DFT results

We ran r2SCAN on diffusion of the pair of substitutional Mo and a vacancy on Al sites along the Σ3 (111)[1-10] symmetric tilt grain boundary in CsCl-type IrAl (remark: not checked against measurements; not relaxed in its magnetic state) and found that its E$_{seg}$ relative to the same defect in bulk IrAl (negative = bound) is -0.78 eV.